Relaxed structures from a DFT study of the reaction Cu(hfac)(vtms)* + H* → Cu(vtms)* + Hhfac* on Al-terminated θ-CuAl2(001) precovered with 13.7 H per nm²

They can include metastable forms and reference structures, such as a clean host or a free molecule. Learned potentials proposed many of the starting structures, and made any amorphous part.

A slab (Al80Cu30H25), relaxed in rev-vdW-DF2 with the first 60 atoms held:
135
Lattice="13.5152 0 0 0 13.5152 0 0 0 27.5" pbc="T T F"
Al 2.275 0.068 6
Al 5.474 0.428 6
Al 13.447 2.275 6
Al 3.131 2.635 6
Al 7.681 2.771 6
Al 10.88 3.131 6
Al 5.338 4.978 6
Al 8.537 5.338 6
Al 13.087 5.474 6
Al 2.771 5.834 6
Al 10.744 7.681 6
Al 0.428 8.041 6
Al 4.978 8.177 6
Al 8.177 8.537 6
Al 2.635 10.384 6
Al 5.834 10.744 6
Al 10.384 10.88 6
Al 0.068 11.24 6
Al 8.041 13.087 6
Al 11.24 13.447 6
Cu 0 0 7.218
Cu 9.461 1.352 7.218
Cu 5.406 2.703 7.218
Cu 1.352 4.055 7.218
Cu 10.812 5.406 7.218
Cu 6.758 6.758 7.218
Cu 2.703 8.109 7.218
Cu 12.164 9.461 7.218
Cu 8.109 10.812 7.218
Cu 4.055 12.164 7.218
Al 3.987 0.924 8.435
Al 7.186 1.284 8.435
Al 11.736 1.419 8.435
Al 1.419 1.779 8.435
Al 9.393 3.627 8.435
Al 12.591 3.987 8.435
Al 3.627 4.122 8.435
Al 6.826 4.482 8.435
Al 1.284 6.33 8.435
Al 4.482 6.69 8.435
Al 9.033 6.826 8.435
Al 12.232 7.186 8.435
Al 6.69 9.033 8.435
Al 9.889 9.393 8.435
Al 0.924 9.529 8.435
Al 4.122 9.889 8.435
Al 12.096 11.736 8.435
Al 1.779 12.096 8.435
Al 6.33 12.232 8.435
Al 9.529 12.591 8.435
Cu 0 0 9.653
Cu 9.461 1.352 9.653
Cu 5.406 2.703 9.653
Cu 1.352 4.055 9.653
Cu 10.812 5.406 9.653
Cu 6.758 6.758 9.653
Cu 2.703 8.109 9.653
Cu 12.164 9.461 9.653
Cu 8.109 10.812 9.653
Cu 4.055 12.164 9.653
Al 2.282 0.118 10.725
Al 5.583 0.424 10.738
Al 5.788 10.613 10.719
Al 11.161 13.405 10.731
Al 3.103 2.674 10.813
Al 0.508 8.187 10.788
Al 8.252 8.476 10.818
Al 2.683 10.369 10.8
Al 10.311 10.788 10.837
Al 0.125 11.209 10.826
Al 13.495 2.263 10.904
Al 7.689 2.808 10.862
Al 10.847 3.138 10.876
Al 5.336 4.974 10.85
Al 12.989 5.21 10.896
Al 8.543 5.377 10.88
Al 2.757 5.839 10.897
Al 10.78 7.649 10.942
Al 4.93 8.038 10.894
Al 8.134 13.095 10.866
H 13.446 6.758 11.395
Cu 9.438 1.399 12.14
Cu 5.414 2.709 12.105
Cu 6.722 6.686 12.138
Cu 8.065 10.752 12.073
Cu 4.048 12.212 12.091
Cu 13.486 13.483 12.103
Cu 1.353 4.092 12.175
Cu 10.768 5.394 12.171
Cu 2.723 8.104 12.154
Cu 12.084 9.457 12.199
Al 3.821 0.985 12.822
Al 11.744 11.866 12.774
Al 6.333 12.371 12.864
Al 11.814 1.461 13.022
Al 6.634 8.993 12.988
Al 4.221 9.964 13.062
Al 1.834 12.015 13.08
Al 3.677 4.062 13.151
Al 1.085 9.594 13.156
Al 7.223 1.597 13.386
Al 9.834 9.659 13.445
H 7.936 11.607 13.398
Al 9.69 3.562 13.458
Al 12.696 4.378 13.474
Al 6.48 4.579 13.465
Al 1.597 6.327 13.469
Al 8.823 6.45 13.462
H 13.465 6.813 13.531
Al 11.806 7.229 13.544
H 0.807 13.422 13.486
H 8.074 4.045 13.602
Al 4.628 7.145 13.582
H 9.425 8.029 13.642
H 12.91 9.143 13.575
H 3.918 5.567 13.8
H 12.249 2.792 13.925
H 6.646 0.019 14.016
H 2.676 1.218 14.042
H 10.627 12.179 13.989
Al 1.674 2.659 14.143
Al 9.806 0.193 14.234
H 11.38 0.803 14.605
H 3.167 3.409 14.683
H 7.344 2.153 14.888
H 10.101 3.199 14.966
H 5.901 4.712 14.951
H 12.828 4.937 14.97
H 8.649 6.01 14.992
H 1.947 6.156 15.021
H 9.879 10.144 14.966
H 4.764 7.474 15.141
H 11.427 7.519 15.064
H 0.776 2.289 15.4
H 8.945 13.411 15.531
